Compound & Space group & System & Theory & Electron effective mass m* [mₑ] \\
\hline
tetragonal MgGe3O4 & #99 & - & DFT (LDA) & 0.42 \\
trigonal TiSn2S5Se & #156 & on the lattice of HfSn2S5Se & DFT (r2SCAN) & 0.54 \\
monoclinic ordered AlSe0.625S0.375 & #6 & +1.6% biaxial strain in the (001) plane & optB88-vdW & 0.49 \\
monoclinic SnZnO2 & #11 & - & PBE+rVV10L & 0.39 \\